Simulation summary

Within DFT (PBEsol), cubic Li8S3O in Pm-3m (remark: doubtful: the cell and its end members may not have kept one structure) is found to have an excess enthalpy over a mechanical mixture of Fm-3m Li2S and Fm-3m Li2O of 78.80 meV/atom.